Simulation summary

TASK gives Ga on Si's site near the interface of SiO2 on the polar faces of GaN (3.5 Å into the amorphous SiO2 from interface 1, the Ga face, (0001), of GaN against SiO2, at a site bonded to 4 O) (remark: one site in one model; one charge is only metastable; the same calculation in HSE06 missed its lab check) a thermodynamic charge-state transition energy (0/-1) from the valence band top of GaN of -0.06 eV.
HSE06 hybrid DFT predicts that a Ga vacancy with added 2 H near the interface of Al2O3 on GaN(0001) (3.4 Å into the GaN from interface 1, the Ga face, (0001), of GaN against Al2O3) (remark: one site in one model; includes a wider rearrangement of the stack; this method missed its lab check) has a thermodynamic charge-state transition energy (+3/+2) from the valence band top of GaN of 0.95 eV and a thermodynamic charge-state transition energy (+2/-1) from the valence band top of GaN of 1.25 eV.
HSE06 hybrid DFT gives a Mg_Ga substituent at a Ga dangling-bond site with three N back-bonds near the Si3N4/polar-GaN interfaces (at a depth of 0.6 Å in GaN, measured from interface 1 between its Ga face (0001) and Si3N4) (remark: one site in one model; one charge is only metastable; this method missed its lab check) a thermodynamic charge-state transition energy (0/-1) from the valence band top of GaN of 3.47 eV.
r2SCAN meta-GGA gives Al2SiO5/GaN(0001) interface with a nearby oxygen vacancy (a-Al2SiO5 on Ga-face GaN(0001), interface 1, 0.8 Å into the a-Al2SiO5, 2 Al + 1 Ga neighbours) (remark: one site in one model; a lower structure may be missing; the same calculation in HSE06 missed its lab check) a thermodynamic charge-state transition energy (+2/+1) from the valence band top of GaN of 1.81 eV.